First-principles data

diamond cubic Si [Fd-3m], Os on Si's site, charge 0 / DFT (r2SCAN) (remark: such values missed their lab check; one k-point can split like atoms by about 0.3 eV; the frozen core may make Si's shifts 10 to 20% too large) / initial-state Si 2p binding-energy shift from the perfect crystal (mean over 4 atoms 2.3 Å from the defect's centre): -0.17 eV / initial-state Si 2p binding-energy shift from the perfect crystal (mean over 11 atoms 3.8 Å from the defect's centre): -0.03 eV / initial-state Si 2p binding-energy shift from the perfect crystal (one atom 3.9 Å from the defect's centre): -0.04 eV / initial-state Si 2p binding-energy shift from the perfect crystal (one atom 4.5 Å from the defect's centre): -0.04 eV
α-quartz silicon(IV) oxide [P3$_{2}$21, no. 154], Si vacancy, in the q = -4 charge state / DFT (r2SCAN) (remark: such values missed their lab check; an unsure alignment; the frozen core may make Si's shifts 10 to 20% too large) / initial-state Si 2p binding-energy shift from the perfect crystal (one atom 1.9 Å from the defect's centre, the lower in value of 2 sorts there): -3.17 eV / initial-state Si 2p binding-energy shift from the perfect crystal (one atom 1.9 Å from the defect's centre, the higher in value of 2 sorts there): -2.62 eV / initial-state Si 2p binding-energy shift from the perfect crystal (one atom 3.6 Å from the defect's centre): -4.23 eV / initial-state Si 2p binding-energy shift from the perfect crystal (one atom 4.1 Å from the defect's centre): -2.39 eV / initial-state Si 2p binding-energy shift from the perfect crystal (one atom 4.4 Å from the defect's centre): -3.14 eV / initial-state Si 2p binding-energy shift from the perfect crystal (one atom 5.2 Å from the defect's centre): -2.40 eV
4H-carborundum, N–O defect pair (N$_\text{i}$–O$_\text{i}$), 4H polytype, -1 charge state, C site with 4 Si neighbors at 1.88–1.90 Å / DFT (r2SCAN) (remark: such values missed their lab check) / initial-state Si 2p binding-energy shift from the perfect crystal (mean over 2 atoms 2.8 Å from the defect's centre): -0.28 eV / initial-state C 1s binding-energy shift from the perfect crystal (one atom 3.0 Å from the defect's centre, the lower in value of 2 sorts there): -0.81 eV / initial-state C 1s binding-energy shift from the perfect crystal (mean over 2 atoms 3.0 Å from the defect's centre, the higher in value of 2 sorts there): -0.72 eV / initial-state C 1s binding-energy shift from the perfect crystal (one atom 3.6 Å from the defect's centre, the lower in value of 2 sorts there): -0.60 eV / initial-state C 1s binding-energy shift from the perfect crystal (one atom 3.6 Å from the defect's centre, the higher in value of 2 sorts there): -0.53 eV
zinc-blende Si$_{0.5}$Ge$_{0.5}$, substitutional Hf on the Si site, atomically ordered alloy, defect with charge q = 0 / DFT (r2SCAN) (remark: such values missed their lab check; one k-point can split like atoms by about 0.3 eV; the frozen core may make Si's shifts 10 to 20% too large) / initial-state Si 2p binding-energy shift from the perfect crystal (mean over 11 atoms 4.0 Å from the defect's centre): 0.04 eV
β-trisilicon tetranitride, N antisite on the Si site, in the q = -3 charge state / DFT (r2SCAN) (remark: such values missed their lab check; the frozen core may make Si's shifts 10 to 20% too large) / initial-state Si 2p binding-energy shift from the perfect crystal (one atom 2.3 Å from the defect's centre): -1.95 eV / initial-state Si 2p binding-energy shift from the perfect crystal (one atom 2.6 Å from the defect's centre): -1.60 eV / initial-state Si 2p binding-energy shift from the perfect crystal (one atom 2.7 Å from the defect's centre): -1.31 eV / initial-state Si 2p binding-energy shift from the perfect crystal (one atom 2.8 Å from the defect's centre): -1.64 eV / initial-state Si 2p binding-energy shift from the perfect crystal (one atom 3.2 Å from the defect's centre): -2.35 eV / initial-state Si 2p binding-energy shift from the perfect crystal (one atom 3.4 Å from the defect's centre): -2.38 eV
sinoite (disilicon dinitride oxide), F–vacancy defect pair (F$_\text{O}$–V$_\text{N}$), in the q = -2 charge state / DFT (r2SCAN) (remark: such values missed their lab check; the frozen core may make Si's shifts 10 to 20% too large) / initial-state Si 2p binding-energy shift from the perfect crystal (one atom 0.3 Å from the defect's centre): -2.11 eV / initial-state Si 2p binding-energy shift from the perfect crystal (one atom 2.2 Å from the defect's centre): -2.19 eV / initial-state Si 2p binding-energy shift from the perfect crystal (one atom 2.4 Å from the defect's centre): -1.63 eV / initial-state Si 2p binding-energy shift from the perfect crystal (one atom 3.1 Å from the defect's centre): -1.66 eV / initial-state Si 2p binding-energy shift from the perfect crystal (one atom 3.3 Å from the defect's centre): -1.42 eV / initial-state Si 2p binding-energy shift from the perfect crystal (one atom 3.6 Å from the defect's centre): -1.68 eV